(100) In3CuLa surface (I4mm), t_film = 4.5 Å by DFT (PBEsol) (remark: doubtful) -> average DOS within approximately ±0.2 eV of the Fermi level 0.668 states/eV per atom
Mo3N2 (R-3c) by DFT (PBEsol) -> average DOS within approximately ±0.2 eV of the Fermi level 0.553 states/eV per atom, GH 158.9 GPa, aggregate Young's modulus Y (VRH) 412.4 GPa, elastic stiffness coefficient c11 561.5 GPa, elastic stiffness coefficient c12 204.1 GPa, elastic stiffness coefficient c13 249.0 GPa
(10-10) Pd5Mo surface (P-62m), t_film = 16.5 Å by DFT (PBEsol) -> average DOS within approximately ±0.2 eV of the Fermi level 1.010 states/eV per atom
TiPdIn, (10-10) film, about 8 Å thick, with Mg for the outermost In by r2SCAN meta-GGA -> average DOS within approximately ±0.2 eV of the Fermi level 0.802 states/eV per atom
(110) CuSc2Y surface (Cmcm), t_film = 12.7 Å by r2SCAN+rVV10 -> average DOS within approximately ±0.2 eV of the Fermi level 1.120 states/eV per atom
(010) Mo2V surface (Cmcm), t_film = 6.5 Å by DFT-LDA (remark: doubtful: the k-mesh, or the interpolation on it, may be too coarse) -> average DOS within approximately ±0.2 eV of the Fermi level 1.202 states/eV per atom
ZrTiSi4 (Pmma), (100) surface, 10.8 Å film by DFT (PBEsol) -> average DOS within approximately ±0.2 eV of the Fermi level 0.357 states/eV per atom
WV4 (R-3m) by HSE06 hybrid DFT -> average DOS within approximately ±0.2 eV of the Fermi level 1.113 states/eV per atom